Simulation summary

formula; symmetry; case; method; remark; bulk modulus [GPa]
CsKNa2Zn4P4; I4mm; -; PET-OMAD-S (machine-learned potential); -; 26
ordered Ge0.5Si0.5O2; Cmmm; lattice fixed to that of SnSiO4; r2SCAN; -; 122
ordered Sn0.125Ge0.875; P-4m2; -; PET-OMat-S (machine-learned potential); -; 51
Ba2CaTe3; P-3m1; -; r2SCAN; -; 33
La4Al2O; I4/mmm; on the lattice of La4In2O; PBEsol; -; 47
MgVRh4Ga2 intermetallic; P4/mmm; -; MACE-MPA-0 (machine-learned potential); -; 168
TaCo4Al5; P4/mmm; -; PET-OMat-S (machine-learned potential); -; 170
Cr2Ru3Sn intermetallic; P4/mmm; -; PBEsol; -; 187
MgNi2 intermetallic; Pnma; -; PBEsol; -; 129
FePd3Cu; Cmcm; -; EAM (force field); -; 169
CaB2GeO6; R-3; -; r2SCAN; -; 143
CoPtCu3Al3 intermetallic; P4mm; -; r2SCAN; -; 165
Be3Mg3SeTe5; P3m1; -; MACE-MPA-0 (machine-learned potential); -; 52
CoPt2Pd intermetallic; P4/mmm; -; EAM (force field); -; 252
ordered Sn1.5GeSi0.5N4; R3m; -; PET-OMat-S (machine-learned potential); -; 189
LuTeF; Cmcm; -; PET-MAD-S 1.6+D3(BJ) (machine-learned potential); -; 58
Mg3Cd3Se4Te2; P3m1; -; PBEsol; -; 45
Zr3NbFe2 intermetallic; P4/mmm; -; HSE06; -; 147
ordered AuAl0.5Ga0.5O2; R-3m; -; LDA; -; 201
lithium ytterbium telluride LiYbTe2; Fd-3m; -; PET-OMat-S (machine-learned potential); -; 35
ordered Mg0.5Cd0.5Ni2Ga; Cmmm; -; PBEsol; doubtful: it relaxed to a cell whose proportions differ from the given one's by over 8%; 146
PdGa intermetallic; Pm-3m; -; HSE06; -; 144
ordered Hf0.75Zr0.25Sb0.5As0.5; P-3m1; P-3m1 ordered phase, 20% dissimilar pairs; PET-MAD-S 1.6 (machine-learned potential); -; 110
ordered Cd0.2Hg0.2Zn0.6S; R3m; -; MACE-MPA-0 (machine-learned potential); -; 59